Simulation summary

With DFT (PBEsol), we obtain for IrCo4Al5 (space group P4/mmm) a softest optical mode frequency at q = 0 (negative if unstable) of 87.47 1/cm. With DFT (PBEsol), we obtain for ZrTiPd (space group P4/mmm) a C33 of 163.7 GPa, a C44 of 76.11 GPa, a Poisson's ratio (Voigt–Reuss–Hill average) of 0.341, an aggregate compressional wave velocity V_P of 5.221 km/s, an aggregate shear-wave velocity V_S of 2.568 km/s and a θ_D from elastic constants of 330.6 K. Calculations on a neutral P-on-In antisite (P_In) (site 2 of 3) in In4GaAl3P8 (space group Cm) (vs. pure elements, 32 atoms/cell) with r2SCAN+rVV10 yield a formation enthalpy of 2.5 eV. With DFT (PBEsol), we obtain for Pd4NiCuSn2 (space group Pmmm) a K_0 of 173 GPa. Calculations on W on the Cr site (W_Cr) in CrPO5 (space group Cc) (1/4 substitution) with r2SCAN meta-GGA (remark: doubtful) yield a calculated largest E_g near the Fermi energy of 0.556 eV. With DFT-LDA, we obtain for Cu2HgSiSe2Te2 (space group Fmm2) an average DOS within approximately ±0.4 eV of the Fermi level of 0.174 states/eV per atom. With HSE06 hybrid DFT, we obtain for Pt on the Ir site (Pt_Ir) in TaIrNiZn (space group I-4m2) (1/8 substitution) a ΔE_sub of 0.4 eV. Calculations on Cl on the Se site (Cl_Se) (next to 1 Nb and 2 Ti) in a sheet of Nb2TiSe6 (1/18 substitution) with vdW-DF-C09 (remark: doubtful: it includes the strain energy of another functional's geometry) yield a ΔE_sub of -1.5 eV.